First-principles data

Task: estimate the LDA result for RhAl₃S₆ (R3̄, No. 148) (uniaxial ε_[0001] = +1.6%, ε⊥ = 0).
Answer: energy relative to the unstrained structure 1.667 meV per atom and applied uniaxial stress (σ > 0 for tension) 1.964 GPa

Task: estimate the GAM result for Al₂NP (P3m1, No. 156) (+1.6% biaxial strain parallel to (112̄0)).
Answer: energy relative to the unstrained structure 5.561 meV per atom and average in-plane stress (tensile positive) 3.688 GPa

Q: What does r²SCAN give for zinc-blende BeSe (F-43m) (+1.12% shear strain between [001] and [110])?
A: The energy relative to the unstrained structure is 0.474 meV per atom and the shear stress is 0.783 GPa.

Q: What does rev-vdW-DF2 give for Cu2TeBr6 (R-3) (+2.4% uniaxial strain along [1-100])?
A: The energy relative to the unstrained structure is 1.462 meV per atom and the applied uniaxial stress (σ > 0 for tension) is 0.689 GPa.

Q: What does rev-vdW-DF2 give for SiC (P-6m2) (+0.5% uniaxial strain along [11-20])?
A: The energy relative to the unstrained structure is 0.489 meV per atom and the applied uniaxial stress (σ > 0 for tension) is 2.299 GPa.

Task: estimate the r²SCAN+D4 result for In₄P₃Sb (Amm2, No. 38) (+1.5% biaxial strain parallel to (100)).
Answer: energy relative to the unstrained structure 4.381 meV per atom and average in-plane stress (tensile positive) 1.705 GPa

Q: What does r²SCAN give for In₃GaAs₃Sb (Pm, No. 6) (uniaxial ε_[001] = +1.5%, ε⊥ = 0)?
A: The energy relative to the unstrained structure is 2.020 meV per atom and the applied uniaxial stress (σ > 0 for tension) is 1.490 GPa.

Task: estimate the r²SCAN result for B₂Al₄AsSb₅ (P3m1, No. 156) (shear strain of +4.5% between the [0001] and [11̄00] directions).
Answer: energy relative to the unstrained structure 5.306 meV per atom and shear stress 1.534 GPa

Task: estimate the CHGNet 0.3.0 (machine-learned potential) result for WMoSn (I4/mmm) (-1% biaxial strain in the (001) plane) (remark: doubtful: it relaxed to a cell whose proportions differ from the given one's by over 8%).
Answer: energy relative to the unstrained structure 1.361 meV per atom and average in-plane stress (tensile positive) -1.107 GPa

Q: What does GGA-PBEsol give for Sn5SSe3Te (R3m) (+1.5% uniaxial strain along [0001])?
A: The energy relative to the unstrained structure is 0.858 meV per atom and the applied uniaxial stress (σ > 0 for tension) is 0.720 GPa.

Q: What does MACE-MPA-0 (machine-learned potential) give for Sc5C3N (P63mc) (+4.5% shear strain between [0001] and [1-100])?
A: The energy relative to the unstrained structure is 6.776 meV per atom and the shear stress is 3.163 GPa.

Task: estimate the GFN1-xTB (tight binding) result for In₄NPAs₂ (P3m1, No. 156) ((101̄0) biaxial strain, ε∥ = +3%, ε⊥ = 0).
Answer: energy relative to the unstrained structure 17.20 meV per atom and average in-plane stress (tensile positive) 3.445 GPa

Task: estimate the r²SCAN result for HfSiO4 (I41/amd) (-3% biaxial strain in the (001) plane).
Answer: energy relative to the unstrained structure 27.71 meV per atom and average in-plane stress (tensile positive) -14.41 GPa

Q: What does r²SCAN+D4 give for InGa3Te2Se2 (R3m) (+1% biaxial strain in the (0001) plane, other dimensions held)?
A: The energy relative to the unstrained structure is 1.757 meV per atom and the average in-plane stress (tensile positive) is 0.958 GPa.

Task: estimate the LDA result for AgZn₂InO₄ (I4̄2m, No. 121) (-3% axial strain in the [110] direction).
Answer: energy relative to the unstrained structure 2.560 meV per atom and applied uniaxial stress (σ > 0 for tension) -2.044 GPa

Task: estimate the PET-MAD-S 1.6 (machine-learned potential) result for Sn2Pt2S7Te (Cm) (+5.4% shear strain between [001] and [010]).
Answer: energy relative to the unstrained structure 4.427 meV per atom and shear stress 1.125 GPa

Q: What does PET-OMAD-S (machine-learned potential) give for CdO (cadmium monoxide) (I4/m, No. 87) (+2.4% axial strain in the [100] direction)?
A: The energy relative to the unstrained structure is 1.373 meV per atom and the applied uniaxial stress (σ > 0 for tension) is 1.058 GPa.

Task: estimate the HSE result for Heusler Co2MnGa (Fm-3m) (+1.5% uniaxial strain along [111]) (remark: doubtful).
Answer: energy relative to the unstrained structure 2.181 meV per atom and applied uniaxial stress (σ > 0 for tension) 3.496 GPa

Q: What does MACE-MPA-0 (machine-learned potential) give for BaHBrCl (Pm, No. 6) (+0.5% biaxial strain parallel to (001))?
A: The energy relative to the unstrained structure is 0.179 meV per atom and the average in-plane stress (tensile positive) is 0.188 GPa.

Task: estimate the PET-MAD-S 1.6 (machine-learned potential) result for ZrTiCo₂Cu₂In₂ (P4̄m2, No. 115) (-0.8% biaxial strain parallel to (110)).
Answer: energy relative to the unstrained structure 0.789 meV per atom and average in-plane stress (tensile positive) -1.079 GPa

Task: estimate the PBEsol+D3(BJ) result for antifluorite dimagnesium silicide (-1.5% biaxial strain parallel to (110)).
Answer: energy relative to the unstrained structure 4.261 meV per atom and average in-plane stress (tensile positive) -2.262 GPa

Task: estimate the r²SCAN+D4 result for Rh2O3(II)-type diindium trioxide (+1.5% axial strain in the [010] direction).
Answer: energy relative to the unstrained structure 1.861 meV per atom and applied uniaxial stress (σ > 0 for tension) 3.273 GPa

Q: What does r²SCAN give for Sr₂AlNbO₆ (strontium aluminum niobate) (I4/m, No. 87) (-2.4% axial strain in the [110] direction) (remark: doubtful)?
A: The energy relative to the unstrained structure is 6.000 meV per atom and the applied uniaxial stress (σ > 0 for tension) is -7.028 GPa.

Task: estimate the PET-OMAD-S (machine-learned potential) result for ZnAl2O4 spinel (Fd-3m) (-0.75% uniaxial strain along [110]).
Answer: energy relative to the unstrained structure 0.479 meV per atom and applied uniaxial stress (σ > 0 for tension) -2.149 GPa

Q: What does GGA-PBEsol give for SrLa₂S₂F₄ (I4/mmm, No. 139) (-1% biaxial strain parallel to (001))?
A: The energy relative to the unstrained structure is 1.731 meV per atom and the average in-plane stress (tensile positive) is -1.599 GPa.

Task: estimate the r²SCAN result for MgZnO2 (P3m1) (+1% biaxial strain in the (0001) plane).
Answer: energy relative to the unstrained structure 1.476 meV per atom and average in-plane stress (tensile positive) 1.964 GPa

Task: estimate the r²SCAN result for Ti₂PtNiGe₂ (R3m, No. 160) (-1% axial strain in the [0001] direction).
Answer: energy relative to the unstrained structure 1.207 meV per atom and applied uniaxial stress (σ > 0 for tension) -2.393 GPa

Q: What does HSE give for ScRuCo₂C (P4/mmm, No. 123) (-1% biaxial strain parallel to (001)) (remark: doubtful)?
A: The energy relative to the unstrained structure is 2.940 meV per atom and the average in-plane stress (tensile positive) is -4.263 GPa.

Q: What does r²SCAN give for Ba₂TlTaO₆ (Fm3̄m, No. 225) (uniaxial ε_[001] = +1.6%, ε⊥ = 0)?
A: The energy relative to the unstrained structure is 2.651 meV per atom and the applied uniaxial stress (σ > 0 for tension) is 3.430 GPa.

Task: estimate the SevenNet-l3i5 (machine-learned potential) result for δ-AuSn (uniaxial ε_[11̄00] = +3%, ε⊥ = 0).
Answer: energy relative to the unstrained structure 5.600 meV per atom and applied uniaxial stress (σ > 0 for tension) 2.412 GPa

Q: What does rev-vdW-DF2 give for trigonal caesium bismuth bromide (-1.5% biaxial strain parallel to (0001))?
A: The energy relative to the unstrained structure is 1.570 meV per atom and the average in-plane stress (tensile positive) is -0.439 GPa.

Task: estimate the optB88-vdW result for zinc-blende GaN (F-43m) (+3% biaxial strain in the (110) plane).
Answer: energy relative to the unstrained structure 24.14 meV per atom and average in-plane stress (tensile positive) 10.65 GPa